Simulation summary

LAK on r2SCAN geometries gives a Zn atom (neighbours O at 1.92, 1.92 and 1.94 Å; H at 1.80 Å; nearest metal Ga at 2.80 Å; 1.8 Å from the defect) at an O vacancy holding one H (charge 0; as H on metal; the missing O was bonded to 1 Ga and 2 Zn; nearest metals Ga at 1.6 Å, Zn at 1.9 Å, Zn at 1.9 Å, Zn at 2.9 Å and Ga at 3.2 Å) in amorphous Ga-Zn oxide (Ga:Zn = 1:5) (remark: not checked against measurements; a learned potential made the glass; it may ionize in a larger cell; the isotropic part lacks core polarization; this form is never the stable one in HSE06) an isotropic ⁶⁷Zn hyperfine coupling of 44.2 MHz, a principal ⁶⁷Zn hyperfine value (smallest in size) of 39.2 MHz, a principal ⁶⁷Zn hyperfine value (middle in size) of 39.8 MHz and a principal ⁶⁷Zn hyperfine value (largest in size) of 53.6 MHz.